- As5Ga3In5Sb3 (Cm): LC-ωPBE (remark: doubtful: the cell isn't fully relaxed) calculated widest DOS gap near the Fermi level E_F 3.640 eV, calculated highest occupied to lowest unoccupied eigenvalue gap 3.640 eV